Simulation summary

When InGaPAs [#6] (+2.4% isotropic strain within the (100) plane) is calculated with DFT-PBEsol, the mean atomic volume is 24.4 Å³/atom.

When TiRh2Al [P4/mmm] is calculated with DFT-r2SCAN, the mean atomic volume is 14.0 Å³/atom.